First-principles data

Formula; Symmetry; Functional; Remark; Formation energy referenced to the I4/mmm phases of Ir4Rh3 and Ir4Ag3 [meV atom⁻¹]
Ir4Ag2Rh; No. 63; DFT-LDA; doubtful: it includes the strain energy of another functional's geometry; 116.8
Ir8Ag5Rh; Amm2; BEEF-vdW; doubtful: it includes the strain energy of another functional's geometry; 62.04